Computed values

| Compound | Symmetry | Functional | Directionally averaged hole effective mass (harmonic mean) [mₑ] |
|---|---|---|---|
| orthorhombic AuC2N3 | Cmcm | LDA | 0.496 |